amorphous indium-zinc oxide (1:2 In:Zn), O atom (neighbours Zn at 1.90 Å (which has 4 O), Zn at 1.94 Å (4 O), Zn at 1.98 Å (4 O), Zn at 1.98 Å (4 O)), defect-free, melt-quenched sample 5, broadened by 1 eV, energy scale aligned to the experimental peak of ZnO / LAK with a full core hole on r²SCAN geometries (remark: not checked against measurements; a learned potential made the glass) / O K-edge peak absorption cross section (single peak) 1.28 Mb